At the vdW-DF2 level, BaRh2GeAs in I4mm (+1.5% equibiaxial strain in (001)) shows a DOS within ~0.2 eV of EF of 0.679 states/eV per atom, a strain energy of 3.350 meV atom⁻¹ and a mean in-plane stress (negative in compression) of 1.260 GPa. At the GGA-PBEsol level, Zr4PtZn in Cmmm shows a DOS within ~0.2 eV of EF of 0.724 states/eV per atom, a GH of 40.54 GPa, a modulus of elasticity (Hill average) of 110.2 GPa, an isotropic Poisson ratio (VRH) of 0.359, a vL (polycrystal) of 4.571 km/s and a polycrystalline shear wave velocity of 2.144 km/s. At the r²SCAN level, VNi2Al3 in P4/mmm shows a DOS within ~0.2 eV of EF of 0.426 states/eV per atom, a direction-averaged Drude plasma frequency of 4.282 eV, an in-plane Drude plasma frequency of 4.115 eV, a c-axis Drude plasma frequency of 4.598 eV, an orientationally averaged ρλ figure of merit of 13.33 10⁻¹⁶ Ω m² and a ρλ figure of merit for basal-plane transport of 13.92 10⁻¹⁶ Ω m². According to rSCAN, Pt2AuZn in Pmm2 has a DOS within ~0.2 eV of EF of 0.370 states/eV per atom and an average Fermi velocity of 7.067 10⁵ m/s. At the WC level, Mg2Si in P4/nmm shows a DOS within ~0.2 eV of EF of 0.289 states/eV per atom. According to HSE, Cd3Ir2Ag in P4/mmm has a DOS within ~0.2 eV of EF of 0.223 states/eV per atom, a GH of 45.55 GPa, a modulus of elasticity (Hill average) of 122.2 GPa, a C11 of 154.4 GPa, a C12 of 125.7 GPa and a C13 of 111.7 GPa. According to GGA-PBEsol, Ru3Mo3Al2 in R32 has a DOS within ~0.2 eV of EF of 0.802 states/eV per atom, a GH of 93.92 GPa, a modulus of elasticity (Hill average) of 249.8 GPa, a C11 of 357.3 GPa, a C12 of 180.6 GPa and a C13 of 193.4 GPa. At the HSE12s level, CaLaRu2Sn2 in P4mm (ε_biax = +4.5% in the (001) plane, all other strains zero) shows a DOS within ~0.2 eV of EF of 0.441 states/eV per atom, a strain energy of 60.50 meV atom⁻¹ and a mean in-plane stress (negative in compression) of 8.098 GPa. At the DFT-LDA level, Nb2CuCS2 in P3m1 (-1% equibiaxial strain in (11-20)) shows a DOS within ~0.2 eV of EF of 0.273 states/eV per atom. According to SCAN+rVV10, GeSbSe3 in R3m has a DOS within ~0.2 eV of EF of 0.525 states/eV per atom. At the r²SCAN level, CaRhGeSi2 in I4mm shows a DOS within ~0.2 eV of EF of 0.356 states/eV per atom, a direction-averaged Drude plasma frequency of 4.297 eV, an in-plane Drude plasma frequency of 4.228 eV, a c-axis Drude plasma frequency of 4.430 eV, an orientationally averaged ρλ figure of merit of 16.59 10⁻¹⁶ Ω m² and a ρλ figure of merit for basal-plane transport of 16.59 10⁻¹⁶ Ω m². According to HSE, WRuNi2 in P4/mmm has a DOS within ~0.2 eV of EF of 0.543 states/eV per atom and an average Fermi velocity of 3.528 10⁵ m/s. According to GGA-PBEsol, NiAs-type NbS has a DOS within ~0.2 eV of EF of 0.650 states/eV per atom and an average Fermi velocity of 5.462 10⁵ m/s. At the r2SCAN+SOC level, In3Bi2 in P-3m1 shows a DOS within ~0.2 eV of EF of 0.433 states/eV per atom. According to r2SCAN+rVV10, Cu3Sn in P63/mmc (+1.5% shear strain between [1-100] and [11-20]) (remark: doubtful) has a DOS within ~0.2 eV of EF of 0.276 states/eV per atom. At the LDA (VWN) level, VIrSb in F-43m (2.5 GPa) shows a DOS within ~0.2 eV of EF of 0.832 states/eV per atom, an average Fermi velocity of 2.067 10⁵ m/s, a degree of spin polarisation around EF of 90.11 % and a maximum atom-resolved spin moment of 1.009 μ_B.